{"formula": "MnAl2I6Br2", "sg": "C2/m", "xc": "r²SCAN+U+rVV10", "mean atomic volume [Å³ per atom]": 39.2}
{"formula": "lithium strontium niobium nitride Li3SrNbN3", "sg": "R-3", "xc": "r²SCAN", "mean atomic volume [Å³ per atom]": 13.4}
{"formula": "SrHfPt2 intermetallic", "sg": "P4/mmm", "xc": "r²SCAN", "G [GPa]": 40.8, "Young's modulus [GPa]": 108, "negative ratio of transverse to axial strain": 0.32, "crystal density [g/cm³]": 12.7, "incompressibility K [GPa]": 101, "universal anisotropy index A^U": 0.23}
{"formula": "MgCoAl4", "sg": "Pmma", "xc": "r²SCAN", "CIELAB lightness L*": 82, "CIELAB a*": 0.00, "CIELAB b*": -2, "chroma in the CIE L*a*b* colour space": 2}